DFT results

polar orthorhombic (Pca21) Hf<sub>0.25</sub>Zr<sub>0.75</sub>O<sub>2</sub> with Ti on 3.12% of the cation sites, stress-free, one quasi-random Zr24Hf7TiO64 cell, single domain, axis 1 the long one and 3 along the polarization as counted from fluorite
functional: r2SCAN+rVV10
remark: not checked against measurements
elastic constant C11: 361 GPa
elastic constant C22: 388 GPa
elastic constant C33: 377 GPa
elastic constant C23: 122 GPa
elastic constant C13: 101 GPa
elastic constant C12: 136 GPa

HfO<sub>2</sub> (polar orthorhombic Pca2₁) doped with Y on 12.5% of the cation sublattice and charge-balanced by vacancies on 3.12% of O sites, (111) film at -2% biaxial strain, one quasi-random Hf28Y4O62 cell, single domain, axis 1 the long one and 3 along the polarization as counted from fluorite
functional: r2SCAN+rVV10
remark: not checked against measurements
elastic constant C11: 396 GPa
elastic constant C22: 409 GPa
elastic constant C33: 410 GPa
elastic constant C23: 147 GPa
elastic constant C13: 142 GPa
elastic constant C12: 169 GPa

Sc- and Cl-doped o-Hf<sub>0.5</sub>Zr<sub>0.5</sub>O<sub>2</sub> (Pca2₁), Sc on 6.25% of cation sites and Cl on 3.12% of anion sites, stress-free, one quasi-random Hf15Zr15Sc2O62Cl2 cell, single domain, axis 1 the long one and 3 along the polarization as counted from fluorite
functional: PBEsol
remark: not checked against measurements
elastic constant C11: 359 GPa
elastic constant C22: 361 GPa
elastic constant C33: 346 GPa
elastic constant C23: 117 GPa
elastic constant C13: 101 GPa
elastic constant C12: 141 GPa

polar o-phase HfO<sub>2</sub> (Pca2_1) doped with Sr on 3.12% of cation sites, with 1.56% of the O sites vacant for charge compensation and a further 3.12% vacant uncompensated, stress-free, one quasi-random Hf31SrO61 cell, single domain, axis 1 the long one and 3 along the polarization as counted from fluorite
functional: PBEsol
remark: not checked against measurements
elastic constant C11: 356 GPa
elastic constant C22: 358 GPa
elastic constant C33: 353 GPa
elastic constant C23: 122 GPa
elastic constant C13: 114 GPa
elastic constant C12: 142 GPa

La/V co-substituted Pca2₁ HfO<sub>2</sub> (La on 6.25% of cation sites, V on 6.25% of cation sites), stress-free, one quasi-random Hf28La2V2O64 cell, single domain, axis 1 the long one and 3 along the polarization as counted from fluorite
functional: r2SCAN
remark: not checked against measurements
elastic constant C11: 283 GPa
elastic constant C22: 357 GPa
elastic constant C33: 374 GPa
elastic constant C23: 128 GPa
elastic constant C13: 92 GPa
elastic constant C12: 108 GPa

HfO<sub>2</sub> (polar orthorhombic Pca2₁) doped with Gd on 12.5% of the cation sublattice and charge-balanced by vacancies on 3.12% of O sites, (111) film at 0% biaxial strain, one quasi-random Hf28Gd4O62 cell, single domain, axis 1 the long one and 3 along the polarization as counted from fluorite
functional: r2SCAN+rVV10
remark: not checked against measurements
elastic constant C11: 337 GPa
elastic constant C22: 381 GPa
elastic constant C33: 383 GPa
elastic constant C23: 132 GPa
elastic constant C13: 114 GPa
elastic constant C12: 146 GPa